PBEsol run on orthorhombic BeZnS₂ (space group #26) finished: static k value = 8.2